Relaxed structures from a DFT study of the etch step (*N)3SiF + HCl(g) → (*N)2SiClF + *NH (HCl breaking the Si-N back bond) on amorphous Si3N4 with 4.3 NH2 and 4.3 NH per nm²

They can include metastable forms, forms that only their symmetry keeps from distorting, and reference structures, such as a clean host or a free molecule. Many lattices were held, and may come from another functional. Learned potentials proposed many of the starting structures, and made any amorphous part.

A slab (1 Cl, 1 F, 27 H, 45 N and 31 Si atoms), relaxed in r2SCAN+rVV10 with the first 39 atoms held:
105
Lattice="10.7284 0 0 0.5929 10.8538 0 0 0 25" pbc="T T F"
H 2.188 4.547 6
H 5.754 2.33 6.18
H 10.494 4.261 6.169
H 3.997 7.335 6.398
H 6.981 8.052 6.418
H 3.483 2.948 6.589
H 6.258 10.457 6.727
H 5.228 4.859 6.786
Si 1.007 4.577 6.898
H 1.956 8.568 7.009
H 10.335 1.802 7.179
N 3.734 6.919 7.282
Si 5.192 1.868 7.478
N 3.711 2.662 7.536
N 8.811 6.255 7.483
H 2.967 10.382 7.474
N 5.474 0.144 7.553
H 8.732 0.884 7.606
H 11.187 8.916 7.608
N 0.959 6.191 7.706
Si 7.428 7.49 7.714
N 8.138 0.096 7.828
Si 4.791 5.75 7.882
Si 2.231 7.385 7.867
N 10.335 8.554 8.019
N 1.193 3.546 8.275
Si 10.277 6.88 8.401
N 3.258 10.443 8.433
Si 10.619 2.415 8.501
N 6.178 6.616 8.522
Si 6.697 0.455 8.707
N 6.376 2.136 8.839
Si 2.889 3.427 8.774
Si 9.291 9.658 8.783
Si 8.696 4.95 8.914
N 7.897 8.588 8.904
N 9.094 3.269 8.985
N 3.942 4.813 9.137
N 2.371 7.853 9.543
Si 2.262 0.791 9.629
N 0.545 1.146 9.564
Si 3.489 9.263 9.621
Si 7.491 3.029 9.846
N 9.787 5.974 9.784
N 7.276 4.747 9.891
N 3.08 2.261 10.007
N 4.988 8.655 9.97
Si 6.636 8.956 10.013
Si 6.404 6.188 10.207
N 9.644 10.547 10.3
N 7.103 10.552 10.33
Si 3.903 5.078 10.816
N 3.408 10.531 10.82
Si 10.518 0.289 10.898
N 4.971 6.283 11.148
Si 1.938 7.048 11.065
N 6.876 7.659 11.192
N 2.28 5.343 11.269
Si 10.002 5.761 11.449
N 7.763 2.464 11.464
Si 8.424 10.36 11.499
Si 3.643 2.466 11.643
N 4.629 3.809 11.641
Si 4.91 7.936 11.592
N 0.971 9.685 11.582
N 11.098 7.059 11.721
N 10.489 4.122 11.801
N 4.712 1.27 12.244
N 3.036 7.951 12.188
N 10.459 1.369 12.273
Si 9.392 2.784 12.295
Si 1.406 4.259 12.344
N 8.971 8.862 12.284
Si 4.349 10.715 12.284
Si 10.637 8.573 12.386
N 8.684 6.062 12.489
Si 6.421 1.785 12.57
N 2.201 2.739 12.583
H 4.889 4.164 12.565
Si 7.904 7.559 12.593
N 5.203 9.291 12.638
N 7.348 0.378 12.882
Si 2.096 9.432 12.856
H 3.235 7.317 13.015
H 8.53 5.345 13.2
N 2.309 0.024 13.314
Si 1.237 1.453 13.251
H 5.836 9.189 13.431
H 7.881 10.693 13.736
F 1.314 4.968 13.775
N 6.196 2.787 13.929
N 8.964 3.292 13.884
N 0.842 8.796 13.851
H 6.719 3.64 14.066
N 7.1 7.801 14.078
H 5.267 2.874 14.316
Cl 4.399 6.09 14.274
H 6.307 7.193 14.328
H 8.375 2.669 14.428
H 9.807 3.468 14.427
H 0.962 8.096 14.572
N 0.744 1.941 14.813
H 7.704 7.939 14.878
H 0.091 1.337 15.296
H 1.487 2.214 15.445

A slab (1 F, 26 H, 45 N and 31 Si atoms), relaxed in r2SCAN+rVV10 with the first 39 atoms held:
103
Lattice="10.7284 0 0 0.5929 10.8538 0 0 0 25" pbc="T T F"
H 2.188 4.547 6
H 5.754 2.33 6.18
H 10.494 4.261 6.169
H 3.997 7.335 6.398
H 6.981 8.052 6.418
H 3.483 2.948 6.589
H 6.258 10.457 6.727
H 5.228 4.859 6.786
Si 1.007 4.577 6.898
H 1.956 8.568 7.009
H 10.335 1.802 7.179
N 3.734 6.919 7.282
Si 5.192 1.868 7.478
N 3.711 2.662 7.536
N 8.811 6.255 7.483
H 2.967 10.382 7.474
N 5.474 0.144 7.553
H 8.732 0.884 7.606
H 11.187 8.916 7.608
N 0.959 6.191 7.706
Si 7.428 7.49 7.714
N 8.138 0.096 7.828
Si 4.791 5.75 7.882
Si 2.231 7.385 7.867
N 10.335 8.554 8.019
N 1.193 3.546 8.275
Si 10.277 6.88 8.401
N 3.258 10.443 8.433
Si 10.619 2.415 8.501
N 6.178 6.616 8.522
Si 6.697 0.455 8.707
N 6.376 2.136 8.839
Si 2.889 3.427 8.774
Si 9.291 9.658 8.783
Si 8.696 4.95 8.914
N 7.897 8.588 8.904
N 9.094 3.269 8.985
N 3.942 4.813 9.137
N 2.371 7.853 9.543
Si 2.26 0.793 9.617
N 0.539 1.139 9.562
Si 3.487 9.26 9.629
Si 7.495 3.031 9.838
N 9.802 5.959 9.784
N 7.274 4.742 9.891
N 3.072 2.262 9.999
N 4.982 8.626 9.996
Si 6.639 8.919 10.04
Si 6.427 6.203 10.217
N 7.101 10.532 10.344
N 9.644 10.522 10.315
Si 3.928 5.096 10.823
N 3.429 10.559 10.806
Si 10.523 0.271 10.899
Si 1.963 7.074 11.106
N 7.038 7.593 11.1
N 2.306 5.346 11.288
N 5.015 6.286 11.25
Si 10.031 5.755 11.447
N 7.786 2.46 11.458
Si 8.425 10.337 11.511
Si 3.66 2.451 11.618
N 4.647 3.789 11.586
Si 4.701 7.948 11.614
N 0.962 9.691 11.616
N 11.105 7.062 11.738
N 10.519 4.118 11.825
N 3.035 8 12.138
N 4.737 1.269 12.243
N 10.486 1.364 12.268
Si 9.425 2.771 12.284
Si 1.442 4.245 12.341
Si 4.373 10.705 12.265
Si 10.641 8.574 12.422
N 8.961 8.864 12.376
Si 6.448 1.774 12.542
H 5.109 4.01 12.464
N 8.719 6.021 12.508
Si 7.92 7.511 12.545
N 2.231 2.718 12.585
N 5.262 9.279 12.588
Si 2.138 9.367 12.843
N 7.383 0.389 12.898
Si 1.273 1.412 13.234
H 8.609 5.335 13.249
N 2.937 10.837 13.311
H 5.763 9.115 13.457
H 7.856 10.672 13.724
N 6.189 2.875 13.826
F 1.41 4.936 13.796
N 9.004 3.208 13.914
N 0.868 8.779 13.877
N 7.035 7.638 14.036
H 6.927 3.459 14.192
H 6.407 6.873 14.259
H 8.567 2.44 14.416
H 5.394 2.759 14.435
H 9.868 3.401 14.42
H 1.006 8.018 14.53
N 0.781 1.872 14.818
H 7.622 7.813 14.844
H 0.155 1.214 15.268
H 1.551 2.065 15.447

A slab (1 Cl, 1 F, 27 H, 45 N and 31 Si atoms), relaxed in r2SCAN+rVV10 with the first 39 atoms held:
105
Lattice="10.7284 0 0 0.5929 10.8538 0 0 0 25" pbc="T T F"
H 2.188 4.547 6
H 5.754 2.33 6.18
H 10.494 4.261 6.169
H 3.997 7.335 6.398
H 6.981 8.052 6.418
H 3.483 2.948 6.589
H 6.258 10.457 6.727
H 5.228 4.859 6.786
Si 1.007 4.577 6.898
H 1.956 8.568 7.009
H 10.335 1.802 7.179
N 3.734 6.919 7.282
Si 5.192 1.868 7.478
N 3.711 2.662 7.536
N 8.811 6.255 7.483
H 2.967 10.382 7.474
N 5.474 0.144 7.553
H 8.732 0.884 7.606
H 11.187 8.916 7.608
N 0.959 6.191 7.706
Si 7.428 7.49 7.714
N 8.138 0.096 7.828
Si 4.791 5.75 7.882
Si 2.231 7.385 7.867
N 10.335 8.554 8.019
N 1.193 3.546 8.275
Si 10.277 6.88 8.401
N 3.258 10.443 8.433
Si 10.619 2.415 8.501
N 6.178 6.616 8.522
Si 6.697 0.455 8.707
N 6.376 2.136 8.839
Si 2.889 3.427 8.774
Si 9.291 9.658 8.783
Si 8.696 4.95 8.914
N 7.897 8.588 8.904
N 9.094 3.269 8.985
N 3.942 4.813 9.137
N 2.371 7.853 9.543
Si 2.272 0.796 9.612
N 0.552 1.142 9.553
Si 3.486 9.26 9.631
Si 7.491 3.038 9.833
N 9.797 5.956 9.795
N 7.27 4.743 9.885
N 3.082 2.264 9.997
N 4.981 8.63 9.997
Si 6.638 8.919 10.041
Si 6.425 6.207 10.221
N 7.103 10.536 10.336
N 9.648 10.554 10.299
Si 3.925 5.097 10.822
N 3.431 10.564 10.805
Si 10.543 0.255 10.877
Si 1.956 7.073 11.107
N 7.032 7.597 11.1
N 5.007 6.287 11.24
N 2.295 5.339 11.281
N 7.795 2.486 11.47
Si 9.995 5.77 11.47
Si 8.43 10.357 11.494
Si 3.666 2.453 11.615
N 4.649 3.794 11.595
Si 4.705 7.945 11.618
N 0.973 9.674 11.589
N 11.099 7.055 11.753
N 10.486 4.124 11.88
N 3.034 7.992 12.137
N 4.736 1.268 12.239
N 10.512 1.351 12.247
Si 9.441 2.734 12.221
Si 1.439 4.251 12.344
N 8.965 8.892 12.327
Si 4.379 10.699 12.263
Si 10.634 8.583 12.411
H 5.082 4.033 12.484
N 8.674 6.037 12.517
Si 6.435 1.79 12.563
N 2.225 2.721 12.568
Si 7.91 7.552 12.557
N 5.263 9.278 12.587
Si 2.137 9.355 12.837
N 7.391 0.409 12.889
Si 1.305 1.4 13.216
N 2.935 10.827 13.306
H 8.709 5.592 13.44
H 5.723 9.066 13.474
H 7.816 10.665 13.689
F 1.422 4.912 13.807
N 6.177 2.835 13.875
N 0.849 8.811 13.865
N 9.094 2.829 13.995
N 7.089 7.755 14.058
H 8.449 2.082 14.263
H 6.744 3.578 14.284
H 5.332 2.701 14.412
H 10.014 2.597 14.472
H 8.722 3.716 14.455
H 6.852 6.874 14.521
H 0.945 8.094 14.573
H 7.668 8.251 14.729
N 0.817 1.869 14.816
H 1.456 2.503 15.283
H 0.609 1.096 15.44
Cl 7.907 5.051 15.566

A slab (1 F, 26 H, 45 N and 31 Si atoms), relaxed in r2SCAN+rVV10 with the first 39 atoms held:
103
Lattice="10.7284 0 0 0.5929 10.8538 0 0 0 25" pbc="T T F"
H 2.188 4.547 6
H 5.754 2.33 6.18
H 10.494 4.261 6.169
H 3.997 7.335 6.398
H 6.981 8.052 6.418
H 3.483 2.948 6.589
H 6.258 10.457 6.727
H 5.228 4.859 6.786
Si 1.007 4.577 6.898
H 1.956 8.568 7.009
H 10.335 1.802 7.179
N 3.734 6.919 7.282
Si 5.192 1.868 7.478
N 3.711 2.662 7.536
N 8.811 6.255 7.483
H 2.967 10.382 7.474
N 5.474 0.144 7.553
H 8.732 0.884 7.606
H 11.187 8.916 7.608
N 0.959 6.191 7.706
Si 7.428 7.49 7.714
N 8.138 0.096 7.828
Si 4.791 5.75 7.882
Si 2.231 7.385 7.867
N 10.335 8.554 8.019
N 1.193 3.546 8.275
Si 10.277 6.88 8.401
N 3.258 10.443 8.433
Si 10.619 2.415 8.501
N 6.178 6.616 8.522
Si 6.697 0.455 8.707
N 6.376 2.136 8.839
Si 2.889 3.427 8.774
Si 9.291 9.658 8.783
Si 8.696 4.95 8.914
N 7.897 8.588 8.904
N 9.094 3.269 8.985
N 3.942 4.813 9.137
N 2.371 7.853 9.543
Si 2.261 0.793 9.617
N 0.54 1.14 9.562
Si 3.487 9.26 9.629
Si 7.496 3.03 9.838
N 9.802 5.958 9.785
N 7.273 4.741 9.89
N 3.073 2.262 9.999
N 4.981 8.625 9.998
Si 6.639 8.918 10.04
Si 6.428 6.202 10.217
N 7.102 10.532 10.344
N 9.645 10.524 10.315
Si 3.929 5.097 10.823
N 3.429 10.559 10.806
Si 10.525 0.271 10.899
Si 1.962 7.073 11.105
N 7.043 7.591 11.097
N 2.306 5.346 11.286
N 5.016 6.287 11.251
Si 10.029 5.753 11.448
N 7.787 2.459 11.458
Si 8.425 10.338 11.51
Si 3.661 2.451 11.617
N 4.647 3.789 11.586
Si 4.698 7.947 11.615
N 0.963 9.689 11.615
N 11.103 7.06 11.738
N 10.517 4.117 11.828
N 3.034 7.997 12.14
N 4.737 1.269 12.244
N 10.489 1.361 12.27
Si 9.426 2.768 12.286
Si 1.442 4.245 12.339
Si 4.373 10.705 12.264
Si 10.64 8.575 12.422
N 8.961 8.866 12.375
Si 6.448 1.774 12.542
H 5.11 4.01 12.464
N 8.713 6.018 12.506
Si 7.922 7.512 12.544
N 2.232 2.719 12.583
N 5.262 9.279 12.587
Si 2.139 9.366 12.843
N 7.384 0.39 12.898
Si 1.276 1.413 13.234
H 8.615 5.338 13.254
N 2.936 10.836 13.311
H 5.755 9.113 13.459
H 7.852 10.669 13.721
N 6.191 2.88 13.822
F 1.411 4.937 13.794
N 9.006 3.198 13.918
N 0.866 8.781 13.877
N 7.047 7.644 14.041
H 6.939 3.451 14.19
H 6.446 6.866 14.289
H 8.576 2.423 14.415
H 5.402 2.762 14.438
H 9.873 3.387 14.422
H 1.004 8.021 14.532
N 0.796 1.888 14.818
H 7.641 7.853 14.835
H 0.204 1.224 15.303
H 1.572 2.132 15.422

A slab (1 Cl, 1 F, 27 H, 45 N and 31 Si atoms), relaxed in r2SCAN+rVV10 with the first 39 atoms held:
105
Lattice="10.7284 0 0 0.5929 10.8538 0 0 0 25" pbc="T T F"
H 2.188 4.547 6
H 5.754 2.33 6.18
H 10.494 4.261 6.169
H 3.997 7.335 6.398
H 6.981 8.052 6.418
H 3.483 2.948 6.589
H 6.258 10.457 6.727
H 5.228 4.859 6.786
Si 1.007 4.577 6.898
H 1.956 8.568 7.009
H 10.335 1.802 7.179
N 3.734 6.919 7.282
Si 5.192 1.868 7.478
N 3.711 2.662 7.536
N 8.811 6.255 7.483
H 2.967 10.382 7.474
N 5.474 0.144 7.553
H 8.732 0.884 7.606
H 11.187 8.916 7.608
N 0.959 6.191 7.706
Si 7.428 7.49 7.714
N 8.138 0.096 7.828
Si 4.791 5.75 7.882
Si 2.231 7.385 7.867
N 10.335 8.554 8.019
N 1.193 3.546 8.275
Si 10.277 6.88 8.401
N 3.258 10.443 8.433
Si 10.619 2.415 8.501
N 6.178 6.616 8.522
Si 6.697 0.455 8.707
N 6.376 2.136 8.839
Si 2.889 3.427 8.774
Si 9.291 9.658 8.783
Si 8.696 4.95 8.914
N 7.897 8.588 8.904
N 9.094 3.269 8.985
N 3.942 4.813 9.137
N 2.371 7.853 9.543
Si 2.249 0.795 9.612
N 0.532 1.137 9.562
Si 3.479 9.258 9.636
Si 7.495 3.032 9.837
N 9.801 5.961 9.785
N 7.271 4.739 9.879
N 3.065 2.257 9.989
N 4.981 8.653 10.018
Si 6.649 8.911 10.042
Si 6.437 6.201 10.218
N 7.102 10.528 10.34
N 9.638 10.518 10.321
Si 3.927 5.097 10.822
N 3.381 10.564 10.834
Si 10.511 0.271 10.894
Si 1.952 7.062 11.098
N 7.046 7.588 11.094
N 5.017 6.281 11.23
N 2.294 5.343 11.267
N 7.785 2.478 11.462
Si 10.008 5.767 11.453
Si 8.413 10.338 11.525
Si 3.662 2.452 11.597
N 4.624 3.801 11.607
Si 4.729 7.927 11.619
N 0.963 9.702 11.63
N 11.095 7.071 11.744
N 10.507 4.127 11.829
N 3.048 7.973 12.127
N 4.765 1.273 12.151
Si 4.472 10.695 12.185
N 10.467 1.369 12.261
Si 9.401 2.791 12.291
Si 1.435 4.251 12.325
Si 10.62 8.581 12.442
N 8.944 8.866 12.377
H 5.062 3.989 12.511
N 8.68 6.008 12.495
Si 6.453 1.787 12.554
N 2.216 2.708 12.554
Si 7.893 7.511 12.585
N 5.297 9.258 12.577
Si 2.145 9.304 12.807
N 7.382 0.401 12.901
Si 1.218 1.469 13.208
H 8.651 5.372 13.287
N 2.979 10.816 13.317
H 5.453 9.216 13.585
H 7.758 10.704 13.727
N 6.137 2.889 13.824
F 1.422 4.923 13.784
N 9.009 3.203 13.926
N 0.891 8.785 13.875
N 7.085 7.524 14.077
H 6.911 3.427 14.192
H 3.364 10.799 14.29
H 9.852 3.466 14.432
H 8.585 2.444 14.453
H 6.745 6.68 14.51
H 5.557 2.494 14.56
H 1 8.062 14.574
H 6.91 8.339 14.65
N 0.837 1.818 14.825
H 0.177 1.22 15.305
Cl 5.351 10.747 15.312
H 1.599 2.073 15.44

A slab (1 F, 26 H, 45 N and 31 Si atoms), relaxed in r2SCAN+rVV10 with the first 39 atoms held:
103
Lattice="10.7284 0 0 0.5929 10.8538 0 0 0 25" pbc="T T F"
H 2.188 4.547 6
H 5.754 2.33 6.18
H 10.494 4.261 6.169
H 3.997 7.335 6.398
H 6.981 8.052 6.418
H 3.483 2.948 6.589
H 6.258 10.457 6.727
H 5.228 4.859 6.786
Si 1.007 4.577 6.898
H 1.956 8.568 7.009
H 10.335 1.802 7.179
N 3.734 6.919 7.282
Si 5.192 1.868 7.478
N 3.711 2.662 7.536
N 8.811 6.255 7.483
H 2.967 10.382 7.474
N 5.474 0.144 7.553
H 8.732 0.884 7.606
H 11.187 8.916 7.608
N 0.959 6.191 7.706
Si 7.428 7.49 7.714
N 8.138 0.096 7.828
Si 4.791 5.75 7.882
Si 2.231 7.385 7.867
N 10.335 8.554 8.019
N 1.193 3.546 8.275
Si 10.277 6.88 8.401
N 3.258 10.443 8.433
Si 10.619 2.415 8.501
N 6.178 6.616 8.522
Si 6.697 0.455 8.707
N 6.376 2.136 8.839
Si 2.889 3.427 8.774
Si 9.291 9.658 8.783
Si 8.696 4.95 8.914
N 7.897 8.588 8.904
N 9.094 3.269 8.985
N 3.942 4.813 9.137
N 2.371 7.853 9.543
Si 2.26 0.793 9.617
N 0.539 1.139 9.562
Si 3.487 9.26 9.628
Si 7.496 3.03 9.838
N 9.802 5.959 9.785
N 7.273 4.741 9.89
N 3.071 2.263 10
N 4.982 8.625 9.998
Si 6.64 8.918 10.041
Si 6.428 6.202 10.217
N 7.102 10.532 10.344
N 9.645 10.523 10.315
Si 3.93 5.097 10.823
N 3.428 10.558 10.806
Si 10.524 0.271 10.899
Si 1.963 7.073 11.105
N 7.044 7.591 11.097
N 2.306 5.345 11.287
N 5.016 6.287 11.251
Si 10.029 5.754 11.448
N 7.787 2.459 11.458
Si 8.425 10.338 11.511
Si 3.66 2.451 11.618
N 4.646 3.79 11.587
Si 4.699 7.948 11.615
N 0.964 9.69 11.616
N 11.104 7.06 11.74
N 10.519 4.118 11.827
N 3.035 7.996 12.14
N 4.737 1.27 12.244
N 10.487 1.362 12.268
Si 9.426 2.769 12.285
Si 1.444 4.244 12.34
Si 4.374 10.705 12.263
Si 10.642 8.575 12.423
N 8.963 8.866 12.376
Si 6.448 1.775 12.542
H 5.11 4.009 12.465
N 8.714 6.018 12.505
Si 7.923 7.512 12.544
N 2.231 2.717 12.586
N 5.263 9.279 12.586
Si 2.14 9.366 12.843
N 7.383 0.39 12.899
Si 1.273 1.41 13.234
H 8.616 5.34 13.256
N 2.939 10.836 13.31
H 5.758 9.115 13.458
H 7.85 10.671 13.722
N 6.195 2.883 13.82
F 1.413 4.938 13.794
N 9.007 3.203 13.916
N 0.871 8.777 13.877
N 7.047 7.646 14.039
H 6.942 3.461 14.178
H 6.439 6.872 14.284
H 8.577 2.432 14.42
H 5.406 2.772 14.437
H 9.871 3.404 14.42
H 1.012 8.011 14.524
N 0.78 1.865 14.819
H 7.636 7.852 14.837
H 0.15 1.207 15.263
H 1.55 2.049 15.452

A slab (1 Cl, 1 F, 27 H, 45 N and 31 Si atoms), relaxed in r2SCAN+rVV10 with the first 39 atoms held:
105
Lattice="10.7284 0 0 0.5929 10.8538 0 0 0 25" pbc="T T F"
H 2.188 4.547 6
H 5.754 2.33 6.18
H 10.494 4.261 6.169
H 3.997 7.335 6.398
H 6.981 8.052 6.418
H 3.483 2.948 6.589
H 6.258 10.457 6.727
H 5.228 4.859 6.786
Si 1.007 4.577 6.898
H 1.956 8.568 7.009
H 10.335 1.802 7.179
N 3.734 6.919 7.282
Si 5.192 1.868 7.478
N 3.711 2.662 7.536
N 8.811 6.255 7.483
H 2.967 10.382 7.474
N 5.474 0.144 7.553
H 8.732 0.884 7.606
H 11.187 8.916 7.608
N 0.959 6.191 7.706
Si 7.428 7.49 7.714
N 8.138 0.096 7.828
Si 4.791 5.75 7.882
Si 2.231 7.385 7.867
N 10.335 8.554 8.019
N 1.193 3.546 8.275
Si 10.277 6.88 8.401
N 3.258 10.443 8.433
Si 10.619 2.415 8.501
N 6.178 6.616 8.522
Si 6.697 0.455 8.707
N 6.376 2.136 8.839
Si 2.889 3.427 8.774
Si 9.291 9.658 8.783
Si 8.696 4.95 8.914
N 7.897 8.588 8.904
N 9.094 3.269 8.985
N 3.942 4.813 9.137
N 2.371 7.853 9.543
Si 2.272 0.8 9.618
N 0.549 1.15 9.571
Si 3.481 9.261 9.634
Si 7.492 3.039 9.83
N 9.801 5.961 9.78
N 7.279 4.749 9.903
N 3.09 2.271 10.008
N 4.979 8.638 9.991
Si 6.63 8.924 10.038
Si 6.416 6.211 10.213
N 7.111 10.537 10.34
N 9.657 10.533 10.303
Si 3.929 5.079 10.826
N 3.429 10.567 10.806
Si 10.538 0.265 10.901
Si 1.969 7.063 11.106
N 7.005 7.606 11.119
N 4.995 6.29 11.201
N 2.302 5.332 11.288
Si 10.02 5.755 11.444
N 7.762 2.479 11.467
Si 8.446 10.308 11.492
Si 3.645 2.47 11.642
Si 4.712 7.939 11.616
N 0.972 9.683 11.613
N 4.649 3.804 11.679
N 11.107 7.046 11.74
N 10.496 4.105 11.779
N 3.039 7.997 12.126
N 4.727 1.273 12.243
N 10.48 1.346 12.284
Si 9.443 2.753 12.287
Si 1.417 4.242 12.332
N 8.988 8.85 12.337
Si 4.365 10.696 12.266
Si 10.658 8.563 12.419
Si 6.44 1.708 12.467
N 8.736 6.051 12.537
N 2.201 2.713 12.584
H 4.797 4.212 12.623
Si 7.909 7.543 12.563
N 5.255 9.282 12.588
Si 2.148 9.35 12.845
N 7.378 0.352 12.871
H 8.196 5.281 12.909
Si 1.279 1.398 13.257
N 2.934 10.827 13.315
H 5.788 9.11 13.441
H 7.876 10.639 13.703
F 1.315 4.902 13.792
N 0.875 8.771 13.875
N 6.398 2.624 14.025
N 9.044 3.097 13.96
N 7.056 7.74 14.042
H 5.902 3.566 14.111
H 7.441 2.806 14.239
H 9.228 4.072 14.19
H 6.381 7.002 14.284
H 9.706 2.565 14.543
Cl 5.027 5.239 14.515
H 1.013 8.018 14.538
H 5.983 2.044 14.753
H 7.674 7.871 14.835
N 0.804 1.814 14.864
H 1.418 2.48 15.319
H 0.668 1.017 15.476

A slab (1 F, 26 H, 45 N and 31 Si atoms), relaxed in r2SCAN+rVV10 with the first 39 atoms held:
103
Lattice="10.7284 0 0 0.5929 10.8538 0 0 0 25" pbc="T T F"
H 2.188 4.547 6
H 5.754 2.33 6.18
H 10.494 4.261 6.169
H 3.997 7.335 6.398
H 6.981 8.052 6.418
H 3.483 2.948 6.589
H 6.258 10.457 6.727
H 5.228 4.859 6.786
Si 1.007 4.577 6.898
H 1.956 8.568 7.009
H 10.335 1.802 7.179
N 3.734 6.919 7.282
Si 5.192 1.868 7.478
N 3.711 2.662 7.536
N 8.811 6.255 7.483
H 2.967 10.382 7.474
N 5.474 0.144 7.553
H 8.732 0.884 7.606
H 11.187 8.916 7.608
N 0.959 6.191 7.706
Si 7.428 7.49 7.714
N 8.138 0.096 7.828
Si 4.791 5.75 7.882
Si 2.231 7.385 7.867
N 10.335 8.554 8.019
N 1.193 3.546 8.275
Si 10.277 6.88 8.401
N 3.258 10.443 8.433
Si 10.619 2.415 8.501
N 6.178 6.616 8.522
Si 6.697 0.455 8.707
N 6.376 2.136 8.839
Si 2.889 3.427 8.774
Si 9.291 9.658 8.783
Si 8.696 4.95 8.914
N 7.897 8.588 8.904
N 9.094 3.269 8.985
N 3.942 4.813 9.137
N 2.371 7.853 9.543
Si 2.261 0.793 9.617
N 0.539 1.14 9.562
Si 3.487 9.26 9.629
Si 7.495 3.03 9.838
N 9.801 5.959 9.784
N 7.274 4.741 9.891
N 3.074 2.261 9.998
N 4.981 8.626 9.996
Si 6.639 8.918 10.04
Si 6.427 6.202 10.217
N 7.102 10.532 10.344
N 9.644 10.523 10.315
Si 3.929 5.096 10.823
N 3.429 10.559 10.806
Si 10.524 0.271 10.899
Si 1.963 7.074 11.105
N 7.038 7.592 11.1
N 5.014 6.286 11.25
N 2.306 5.346 11.286
Si 10.031 5.754 11.447
N 7.786 2.459 11.458
Si 8.425 10.337 11.511
Si 3.661 2.451 11.617
N 4.647 3.789 11.587
Si 4.699 7.948 11.614
N 0.962 9.689 11.615
N 11.104 7.061 11.736
N 10.519 4.117 11.825
N 3.034 7.998 12.139
N 4.737 1.269 12.246
N 10.487 1.362 12.269
Si 9.426 2.769 12.285
Si 1.443 4.244 12.339
Si 4.372 10.705 12.265
Si 10.64 8.573 12.421
N 8.96 8.864 12.375
Si 6.447 1.774 12.542
H 5.104 4.008 12.469
N 8.722 6.023 12.51
Si 7.92 7.51 12.544
N 2.231 2.717 12.582
N 5.261 9.279 12.587
Si 2.137 9.365 12.844
N 7.384 0.39 12.899
Si 1.274 1.412 13.233
H 8.609 5.337 13.25
N 2.935 10.835 13.311
H 5.761 9.116 13.456
H 7.854 10.669 13.722
N 6.193 2.882 13.822
F 1.414 4.936 13.794
N 9.007 3.203 13.917
N 0.865 8.78 13.877
N 7.034 7.636 14.035
H 6.945 3.448 14.188
H 6.403 6.871 14.248
H 8.586 2.426 14.419
H 9.873 3.403 14.417
H 5.417 2.746 14.451
H 1.002 8.021 14.533
N 0.796 1.886 14.817
H 7.623 7.793 14.845
H 0.199 1.224 15.301
H 1.574 2.122 15.422
